Simulation summary

* NiGaAtO6 (P-31c): r²SCAN+U shifted to the HSE06 gap n_o(589 nm) 2.46, n (E ∥ c, λ = 589 nm) 2.59
* Zr₂GeSiS₂ (P-4m2): DFT (r2SCAN) cell volume per atom 17.4 Å³/atom
* ScMg2Zn9 (R-3m): DFT (r2SCAN) Re ε_r at 633 nm wavelength -1.1, ε″(633 nm) 35
* ordered Mg₀.₈Zn₀.₂Pt (P4/mmm): DFT (r2SCAN) imaginary part of the interband dielectric function at 3 eV 11, imaginary part of the interband dielectric function at 5 eV 5.1
* WMoTe3Se (P-6m2): r²SCAN+rVV10 G 32.4 GPa, Young's modulus (Y) 77.5 GPa, lateral contraction ratio ν 0.20, density 8.44 g/cm^3, inverse volume compressibility 35.1 GPa, universal anisotropy factor A_U 2.5
* K₃Ce₃US₈ (R-3m): r²SCAN+rVV10 cell volume per atom 29.5 Å³/atom
* Tl₂Bi₂SnO₆ (P-3): r²SCAN+rVV10 shifted to the HSE06 gap refractive index in the long-wavelength limit 2.27, optical dielectric constant 5.17, index of refraction n for 589 nm light 2.39, zero-frequency electronic birefringence Δn(0) 0.005, birefringence at 589 nm 0.001, threshold energy for direct absorption of 1 per micrometer 3.16 eV
* Sr₃AgAl₃ (C2/m): DFT (r2SCAN) plasma energy 2.60 eV, v_F,rms 3.32 ×10⁵ m/s, resistivity–mean free path product (ρλ) 25.8 ×10⁻¹⁶ Ω m², minimum plasma energy ħω_p 1.85 eV, largest intraband plasma frequency 2.91 eV, product of bulk resistivity and mean free path (ρ_0λ) along the optimal axis 20.8 ×10⁻¹⁶ Ω m²